DFT results

C14 HfAl2, neutral Hf vacancy (V_{Hf}), Hf-rich environment, 36 atoms per supercell | LDA (remark: doubtful: it includes the strain energy of another functional's geometry) | defect formation energy: 3.03 eV
trigonal CrHf2CN2 in P3m1, neutral C-on-N antisite defect (C_{N}) (next to 6 Hf), 24-atom cell, μ_i = μ_i(pure element) | MACE-MPA-0 (machine-learned potential) | defect formation energy: 1.42 eV
WMoS4 in P-6m2, neutral S interstitial, 24-atom cell, from the pure elements | r2SCAN (remark: doubtful: it includes the strain energy of another functional's geometry) | defect formation energy: 3.11 eV
monoclinic MgPb2S2Se in C2/m, neutral Pb vacancy (V_{Pb}), 30-atom cell, μ_i = μ_i(pure element) | PBE | defect formation energy: 1.92 eV